| formula | space group | method | lattice parameter a [angstrom] | unit cell dimension b [angstrom] | lattice constant c [angstrom] |
|---|---|---|---|---|---|
| Hg3Zn2S5 | Cm | DFT (PBEsol) | 6.906 | 3.987 | 16.73 |